We ran PBEsol at r2SCAN's lattice on C replacing O neighboring Ta replacing Hf in monoclinic HfO2 (charge +3, at a 3-fold site of O, C1 symmetry) (remark: the structure may be metastable in r2SCAN) and found that its average C–O bond length over 2 bonds to the defect C is 1.507 Å.
We ran RPBE at r2SCAN's lattice on C replacing Si neighboring Li in an interstitial position in α-quartz SiO2 (P3_221, trigonal) (charge -1, C1 symmetry) and found that its average C–O bond length over 2 bonds to the defect C is 1.355 Å.